r2SCAN meta-GGA run on LaSn2TaO6 in R-3 finished: formation energy = -2.50 eV per atom
MS1 run on Cr6GaP in Pm-3 finished: formation energy = -0.01 eV per atom
DFT (PBEsol) run on Nb3HfSi2Sn2 in P-6m2 finished: formation energy = -0.32 eV per atom
PET-OMAD-S+D3(BJ) (machine-learned potential) run on CH4 in I-43m finished: formation energy = -0.26 eV per atom
DFT-LDA run on Zn3PbTe4 in R3m (remark: doubtful: it includes the strain energy of another functional's geometry) finished: formation energy = -0.15 eV per atom
MACE-MPA-0+D3(BJ) (machine-learned potential) run on ordered AlAs0.75Sb0.25 in I2_12_12_1 finished: formation energy = -0.32 eV per atom
PET-OMat-S (machine-learned potential) run on PtFeAs6 in C2/m finished: formation energy = -0.30 eV per atom
PET-MAD-S 1.6+D3(BJ) (machine-learned potential) run on AlTeF in P-1 finished: formation energy = -1.85 eV per atom
DFT (PBEsol) run on InRu2Ti2 in P4/mbm finished: formation energy = -0.32 eV per atom
LAK run on Ga2Au3PdCa2 in P3m1 (remark: doubtful: it includes the strain energy of another functional's geometry) finished: formation energy = -0.60 eV per atom
DFT-LDA run on AgK7O4 in Imm2 (remark: doubtful: it includes the strain energy of another functional's geometry) finished: formation energy = -1.21 eV per atom
rev-vdW-DF2 run on MnV3Se8 in R-3m (remark: not the ground state) finished: formation energy = -0.62 eV per atom
HSE06 hybrid DFT run on Cu3Au4Ni in Pmmm finished: formation energy = -0.02 eV per atom
r2SCAN+D3(BJ) run on AsS in P6_3/mmc finished: formation energy = 0.31 eV per atom; vs experiment: AsS (realgar (α), P21/c): formation enthalpy -36.4 kJ/mol, or -0.189 eV/atom (298 K)
r2SCAN meta-GGA run on Lu2MoO6 in I-42m finished: formation energy = -3.14 eV per atom
PET-MAD-S 1.6 (machine-learned potential) run on Al2Bi3Lu3N in Fmm2 finished: formation energy = -0.41 eV per atom
r2SCAN meta-GGA run on CrHf5N6 in C2/m (remark: not the ground state) finished: formation energy = -1.66 eV per atom
PBEsol+D3 run on C14F8S2 in P21/c (remark: doubtful: it includes the strain energy of another functional's geometry) finished: formation energy = -0.54 eV per atom
optB88-vdW run on Ni5PdIn2 in I4/mmm (remark: doubtful: it includes the strain energy of another functional's geometry) finished: formation energy = -0.01 eV per atom
rev-vdW-DF2 run on Al4PtCoRh2 in R-3m (remark: doubtful: it includes the strain energy of another functional's geometry) finished: formation energy = -0.89 eV per atom
PET-OMat-S (machine-learned potential) run on CuPt2Ta in P4/mmm finished: formation energy = -0.47 eV per atom
DFT (PBEsol) run on Al5Cu2Ti in I4/mmm finished: formation energy = -0.30 eV per atom
PET-OMat-S (machine-learned potential) run on GaBi2SbTe6 in P1 (remark: doubtful: it includes the strain energy of another functional's geometry) finished: formation energy = -0.18 eV per atom
PET-OMat-S (machine-learned potential) run on PdPt2Ca3Sr in R3m, R3m configuration, 25% heteroatomic pairs finished: formation energy = -0.75 eV per atom
MS-B86bl run on Li3Co2Hf3 in P-62m finished: formation energy = -0.02 eV per atom
PET-MAD-S 1.6 (machine-learned potential) run on K2CaTiSe4 in P2/m finished: formation energy = -1.60 eV per atom
SevenNet-0 (machine-learned potential) run on PtAg7 in C2/m finished: formation energy = 0.01 eV per atom
DFT (PBEsol) run on K5H4F in R-3m finished: formation energy = -0.72 eV per atom
TPSS run on BiMgSeS in R3m (remark: doubtful: it includes the strain energy of another functional's geometry) finished: formation energy = -0.70 eV per atom
r2SCAN meta-GGA run on V2Ir in I4/mmm finished: formation energy = -0.43 eV per atom
r2SCAN meta-GGA run on VSi2C3 in Cmc21, Cmc21 order with 44% unlike pairs finished: formation energy = -0.11 eV per atom
SCAN run on PdTiGe in Pnma (remark: doubtful: it includes the strain energy of another functional's geometry) finished: formation energy = -0.83 eV per atom